{"formula": "amorphous La/Si-doped HfO2 (14 cation % La and 8 cation % Si)", "xc": "r2SCAN+rVV10", "remark": "a learned potential made the glass; this method failed its lab check; its conductivities tend to be low", "κ_AF at 100 K [W/m·K]": 0.394, "κ_AF at 150 K [W/m·K]": 0.533, "κ_AF at 200 K [W/m·K]": 0.638, "κ_AF at 250 K [W/m·K]": 0.714, "κ_AF at 400 K [W/m·K]": 0.836, "κ_AF at 500 K [W/m·K]": 0.874}
{"formula": "amorphous antimony-tellurium-selenium (18 at.% Sb, 52 at.% Te and 30 at.% Se)", "xc": "r2SCAN+rVV10", "remark": "a learned potential made the glass; this method failed its lab check; its conductivities tend to be low", "κ_AF at 600 K [W/m·K]": 0.154}
{"formula": "amorphous Ta95Ge5 oxide", "xc": "r2SCAN+rVV10", "remark": "a learned potential made the glass; this method failed its lab check; its conductivities tend to be low", "κ_AF at 600 K [W/m·K]": 0.760}
{"formula": "amorphous arsenic-tellurium-sulfur (19 at.% As, 8 at.% Te and 73 at.% S)", "xc": "r2SCAN+rVV10", "remark": "a learned potential made the glass; this method failed its lab check; its conductivities tend to be low", "κ_AF at 100 K [W/m·K]": 0.138, "κ_AF at 150 K [W/m·K]": 0.148, "κ_AF at 200 K [W/m·K]": 0.153, "κ_AF at 250 K [W/m·K]": 0.156, "κ_AF at 400 K [W/m·K]": 0.159, "κ_AF at 500 K [W/m·K]": 0.160}
{"formula": "amorphous Hf56Sc33Si11 oxynitride with 50% N", "xc": "r2SCAN+rVV10", "remark": "a learned potential made the glass; this method failed its lab check; its conductivities tend to be low", "κ_AF at 100 K [W/m·K]": 0.374, "κ_AF at 150 K [W/m·K]": 0.523, "κ_AF at 200 K [W/m·K]": 0.639, "κ_AF at 250 K [W/m·K]": 0.724, "κ_AF at 400 K [W/m·K]": 0.864, "κ_AF at 500 K [W/m·K]": 0.908}
{"formula": "amorphous Nb-doped HfO2 (6 cation % Nb)", "xc": "r2SCAN+rVV10", "remark": "a learned potential made the glass; this method failed its lab check; its conductivities tend to be low", "κ_AF at 600 K [W/m·K]": 1.04}
{"formula": "amorphous silicon-arsenic-selenium (29 at.% Si, 38 at.% As and 33 at.% Se)", "xc": "r2SCAN+rVV10", "remark": "a learned potential made the glass; this method failed its lab check; its conductivities tend to be low", "κ_AF at 600 K [W/m·K]": 0.174}
{"formula": "amorphous Si20Al18.5O49.2N12.3", "xc": "r2SCAN+rVV10", "remark": "a learned potential made the glass; this method failed its lab check; its conductivities tend to be low", "κ_AF at 100 K [W/m·K]": 0.455, "κ_AF at 150 K [W/m·K]": 0.695, "κ_AF at 200 K [W/m·K]": 0.874, "κ_AF at 250 K [W/m·K]": 1.01, "κ_AF at 400 K [W/m·K]": 1.24, "κ_AF at 500 K [W/m·K]": 1.32}
{"formula": "amorphous Si0.652B0.12N0.228:H (8 at.% H, ρ = 2.279 g/cm³)", "xc": "r2SCAN+rVV10", "remark": "a learned potential made the glass; the alloy has partly unmixed; this method failed its lab check; its conductivities tend to be low", "κ_AF at 600 K [W/m·K]": 0.776}
{"formula": "amorphous Sb13As6Ge6Se75", "xc": "r2SCAN+rVV10", "remark": "a learned potential made the glass; this method failed its lab check; its conductivities tend to be low", "κ_AF at 100 K [W/m·K]": 0.129, "κ_AF at 150 K [W/m·K]": 0.135, "κ_AF at 200 K [W/m·K]": 0.138, "κ_AF at 250 K [W/m·K]": 0.139, "κ_AF at 400 K [W/m·K]": 0.140, "κ_AF at 500 K [W/m·K]": 0.141}
{"formula": "amorphous (Zr0.41Si0.33Hf0.26)O2", "xc": "r2SCAN+rVV10", "remark": "a learned potential made the glass; this method failed its lab check; its conductivities tend to be low", "κ_AF at 600 K [W/m·K]": 0.893}
{"formula": "amorphous antimony-tellurium (22 at.% Sb and 78 at.% Te)", "xc": "r2SCAN+rVV10", "remark": "a learned potential made the glass; this method failed its lab check; its conductivities tend to be low", "κ_AF at 600 K [W/m·K]": 0.162}